crystal  system  theory  remark  enthalpy of activation at 298 K (singlet pathway, from separated reactants) [kJ mol⁻¹]
gas-phase reaction Si(CH3)3(NHSi(CH3)3) + Si(NH2)(OSiH3)3 → Si(CH3)3(NHSi(OSiH3)3) + Si(CH3)3(NH2)  second reactant: a molecular model of an amino group on oxide; surface modeled: silicon oxynitride  PW6B95-D3(BJ)//ωB97X-D3(BJ)  not checked against measurements  125.8